Computed values

r2SCAN gives the 13 non-hydroxyl O atoms (those within 4 Å of the defect) at interstitial H (charge +1; as a hydroxyl; nearest metals In at 2.6 Å, Ga at 2.6 Å, Ga at 2.7 Å, In at 2.9 Å and In at 2.9 Å) in amorphous In-Ga oxide (In:Ga = 3:1) (remark: not checked against measurements; a learned potential made the glass; without the cell's charged background, about 0.2 eV higher per unit of positive charge) a mean initial-state O 1s binding-energy shift (relative to the same atoms without the defect) of 0.17 eV.